First-principles data

With LAK on r²SCAN geometries, we obtain for an O atom (bonded to 3 Zn; 1.79 Å from the defect) at interstitial H (charge -1; as a hydroxyl; nearest metals Ga at 2.4 Å, Zn at 2.5 Å, Zn at 2.5 Å, Zn at 2.6 Å and Zn at 3.0 Å) in amorphous Ga-Zn oxide (Ga:Zn = 1:5) (remark: such values missed their lab check; a learned potential made the glass; it may ionize in a larger cell; metals trap two of the electrons, and in HSE06 such forms are almost never as stable as charge +1; includes a lasting rearrangement of the glass) a ¹⁷O quadrupole coupling constant (C_Q) of 3.23 MHz.

Calculations on an H atom (neighbours Ga at 1.92 Å (which has 4 O); nearest O at 2.11 and 2.18 Å) with the most spin in its sphere at interstitial H (charge 0; as H on metal; nearest metals Ga at 1.9 Å, Ga at 2.5 Å, In at 2.7 Å, Ga at 2.7 Å and In at 2.7 Å) in amorphous InGaO_x (In/Ga = 1/1) with HSE06 on r²SCAN geometries (remark: a learned potential made the glass; this form is never the stable one in HSE06) yield a ¹H isotropic hyperfine coupling constant of 1144 MHz, a ¹H hyperfine coupling tensor principal component (smallest in magnitude) of 1139 MHz, a principal value of A(¹H) with the second-largest magnitude of 1143 MHz and a principal ¹H hyperfine coupling constant of greatest magnitude of 1150 MHz.

With r²SCAN with HSE06 band edges + a polaron self-interaction correction, we obtain for yttrium on the silicon site in zircon-type HfO4Si (at the chemical-potential limit giving the lowest formation energy, Δμ(Y) = -8.34 eV, Δμ(Si) = -7.1 eV (elemental references)) (remark: not converged with the cell's size; not checked against measurements) a ΔEf(q = 0) with the Fermi energy at the VBM of 5.54 eV.

Calculations on the perovskite polymorph of SrZrO3 (epitaxial (110) film, in-plane biaxial strain of +2%, orthorhombic Pnma) with r²SCAN+rVV10 (remark: not checked against measurements) yield an average Sr bond length of 2.697 Å, a shortest nearest-neighbour bond length at Sr sites of 2.533 Å, a Sr effective coordination number of 7.9, a maximum Sr displacement from the ideal position of 0.22 Å, an average Zr bond length of 2.111 Å and a shortest nearest-neighbour bond length at Zr sites of 2.098 Å.

Calculations on an O atom (neighbours Ga at 1.83 Å (which has 4 O), Zn at 1.96 Å (4 O), In at 2.06 Å (5 O)) in amorphous InGaZnO4 of low density (5.53 g/cm³) (defect-free, quenched sample 4, 1 eV broadening, energy scale calibrated to ZnO's measured peak) with r²SCAN with a full core hole (remark: not checked against measurements; a learned potential made the glass) yield an O K-edge absorption cross section at the 1st of 2 peaks of 0.99 Mb and an O K-edge absorption cross section at the 2nd of 2 peaks of 0.57 Mb.

Calculations on the gas-phase dissociative ionization e⁻ + InH3(NCMe) → InH3 + MeCN⁺ + 2 e⁻ (NCMe: acetonitrile) with r²SCAN-D4//ωB97X-D3(BJ) (remark: not checked against measurements) yield an Eth (thermochemical, 0 K) of 12.25 eV.

With HSE06, we obtain for substitutional Si on the S site in freestanding 1T-HfS2 monolayer (remark: a lower bound, as the guest's own compounds aren't counted; not checked against measurements) an E_f (q = 0, Hf-rich, μ_Si = μ(diamond-structure Si)) of 2.60 eV and an E_f (q = 0, S-rich, μ_Si = μ(diamond-structure Si)) of 5.26 eV.

Calculations on Cu_Ta in a-Cu50Ta50 (unweighted average over sites) with r2SCAN (remark: a learned potential made the glass) yield an electrons lost by Cu according to Bader charge analysis of -0.48 e, a Cu Bader volume of 14.0 Å^3, a Cu magnetic moment of 0.0 Bohr magnetons and a distance between Cu and the closest atom of 2.46 Å.

With r²SCAN+rVV10 on r²SCAN geometries, we obtain for an extra Mo atom in amorphous Ga2O3 (charge 0, mean over cells' lowest sites) (remark: not checked against measurements; a learned potential made the glass; charge or spin leaves the guest in some cells) a solution energy with bulk molybdenum as the reference state of 0.86 eV and a formation energy with μ_Mo set to the energy of an isolated Mo atom of -5.12 eV.

Calculations on a pair made of tin on the silicon site and an oxygen interstitial in alpha-quartz O2Si (charge state +2, C1 symmetry) with PBEsol at r²SCAN's lattice yield a bond length r(O–O) in the defect center of 1.238 Å.

With binary-encounter-Bethe (BEB) theory on Hartree-Fock orbitals with an ωB97M-V threshold, we obtain for gaseous ReBr (name: rhenium monobromide) (remark: not checked against measurements; Hartree-Fock's electronic state may differ from DFT's; a ground state's spin is unsure) a σ_ion (total, electron impact, 50 eV) of 9.52 Å², a σ_ion (total, electron impact, 70 eV) of 9.57 Å², a σ_ion (total, electron impact, 100 eV) of 8.98 Å², a σ_ion (total, electron impact, 200 eV) of 6.84 Å², a σ_ion (total, electron impact, 500 eV) of 3.92 Å² and a σ_ion (total, electron impact, 1000 eV) of 2.35 Å².

Calculations on an ordered monolayer of the phosphonic acid C6H7O3P (R-PO(OH)2 → RPO3H* + ½ H2, R = phenyl) on pristine Au(111) (1-molecule cell, 3.43 molecules/nm²) with rev-vdW-DF2 (remark: this kind of calculation missed its lab check; such tilts were far too large; without the herringbone reconstruction) yield an inclination of the molecular tails to the surface normal of 36 degrees.

With B2GP-PLYP-D3(BJ)//ωB97X-D3(BJ), we obtain for gaseous FeS2⁻ (sextet, anion of: iron disulfide) (remark: the quartet is spin-contaminated, so the true gap may differ much) an Eel(quartet) − Eel(sextet) of 0.61 eV.

With ωB97M-V//ωB97X-D3(BJ), we obtain for the gas-phase dissociative ionization e⁻ + PtBr2 → PtBr⁺ + Br + 2 e⁻ (remark: not checked against measurements) an Eth (thermochemical, 0 K) of 12.09 eV.

With ωB97M-V//ωB97X-D3(BJ), we obtain for the gas-phase ion-pair dissociation e⁻ + BFBr → BF⁺ + Br⁻ + e⁻ (remark: not checked against measurements) an Eth (thermochemical, 0 K) of 9.76 eV.

With r²SCAN+rVV10, we obtain for a gain peak (mostly the antisymmetric C-H stretch of CH3 bonded to C) in the infrared difference spectrum (after less before, reacting groups only, field normal to the surface, 20 cm-1 line width) of the step Si-H* + Si(nPr)(OMe)3 → Si-Si(nPr)(OMe)2* + MeOH on Si(100)-(2×1), with one H on each dimer atom (1.2 nm² cell) (remark: not checked against measurements; this method's intensities are noisy on Si and Ge, and weak ones by twofold or more; the product may have lower forms) a gain in integrated IR intensity per cell, taken as that of one line of matching height of 20 km/mol.

Calculations on dissociative electron capture by gaseous SiF3(NH3) to form the SiF3⁻ anion and neutral NH3 with r²SCAN-D4//ωB97X-D3(BJ) (remark: not checked against measurements) yield an Eth (thermochemical, 0 K) of -1.65 eV.

With r2SCAN, we obtain for interstitial H in amorphous In-Ga-Zn oxide (In:Ga:Zn = 1:1:2) (162-atom sample no. 6, Fermi level at the conduction band minimum, against ½H2) (remark: a learned potential made the glass; not checked against measurements; includes a lasting rearrangement of the glass) a lowest formation energy over all sites for a hydroxyl next to two trapped electrons at charge -1 of 0.27 eV.

With RPBE//rev-vdW-DF2, we obtain for W(CH3)6 adspecies on the Si termination of tetragonal WSi2(112) (remark: the same calculation in rev-vdW-DF2 missed its lab check) a chemisorption or physisorption energy (negative if bound) of 0.37 eV and a formation energy relative to W(s), CH4(g) and H2(g) of 8.18 eV.

Calculations on gaseous Mo(EtCp)H2⁺ (triplet, rearranged, cation of: (ethylcyclopentadienyl)dihydridomolybdenum) with PBE0-D3(BJ)//ωB97X-D3(BJ) yield a ΔE(triplet → singlet) excluding zero-point energy of 0.32 eV and an Eel(quintet) − Eel(triplet) of 0.29 eV.

With harmonic transition-state theory on RPBE//rev-vdW-DF2, we obtain for the reaction Ti(Cp)* → Ti(cyclo[CCHCHCHCH])* + H* on N/Ti-terminated TiN(100) a log10 k_fwd (s⁻¹) at 200 °C of -5.9, a log10 k_fwd (s⁻¹) at 300 °C of -2.8, a log10 k_fwd (s⁻¹) at 400 °C of -0.5 and a log10 of the site-normalized backward rate constant in s⁻¹ at unit coverages, 300 °C of 7.0.

Calculations on the dissociative attachment process e + BCl(NH2)2 → Cl + B(NH2)2⁻ in the gas phase with B2GP-PLYP-D3(BJ)//ωB97X-D3(BJ) (remark: not checked against measurements) yield an Eth (thermochemical, 0 K) of 5.26 eV.

Calculations on palladium on the silicon site in beta-N4Si3 (N↑ − N↓ equivalent to 2 μB at q = -2 and 1 μB at q = -3) with HSE06 (remark: such values missed their lab check) yield a relaxation energy in charge state -2, from the equilibrium geometry of charge state -3 of 1.59 eV and a relaxation energy in charge state -3, from the equilibrium geometry of charge state -2 of 0.82 eV.

With RPBE//r²SCAN+rVV10, we obtain for the etch step *MoOCl2 + *Cl → MoOCl3(g) (the Mo is an adatom, and takes Cl from the terrace) on Mo(110) bearing 5.4 terrace Cl per nm² (in-plane supercell area: 1.12 nm2) (remark: not checked against measurements; a structure isn't fully relaxed; the open-shell product is less sure) a ΔE_des of the gaseous product of 2.04 eV.